Computed values

Q: What does LDA give for a (110) slab of LiCl (about 12 Å thick, with Ag for the outermost Li)?
A: The electron affinity (EA) is 4.4 eV.

Q: What does HISS give for a Cu3Si2(10-11) slab [R-3m] (6.9 Å film)?
A: The work function Φ is 4.4 eV.

Q: What does OFR2 give for the point defect Mo_Cu in fcc Cu (1 in 27) (remark: doubtful: it includes the strain energy of another functional's geometry)?
A: The substitution energy E_sub is 2.2 eV.

Q: What does PBEsol+DMFT give for Ni substituting for Al in CuAlTe2 [I-42d] (10% Ni)?
A: The largest paramagnetic-state d-shell local moment at long times is 0.543 μ_B and the largest instantaneous d-shell moment m_inst is 1.027 μ_B.

Task: estimate the MS0 result for a CuMgP(10-10) slab [P63mc] (13.7 Å film).
Answer: work function Φ 4.5 eV

Q: What does PBEsol+DMFT give for RuSr3O5 [Immm]?
A: The calculated VBM–CBM gap is 0.0 eV.

Q: What does PBEsol give for an AlFe3(100) slab [I4/mmm] (4.0 Å film)?
A: The average nearest-neighbor distance ⟨dNN⟩ is 2.372 Å, the distance between the top and bottom atomic planes of the slab is 2.562 Å and the smallest interatomic separation is 2.266 Å.

Task: estimate the r2SCAN+rVV10 result for the point defect Vac_Ni^{0} (site 2 of 2) in IrNi2MgO6 [R3] (40-atom cell).
Answer: net μ_spin per cell 8 μ_B and largest local magnetic moment (spin contribution) 1.256 μ_B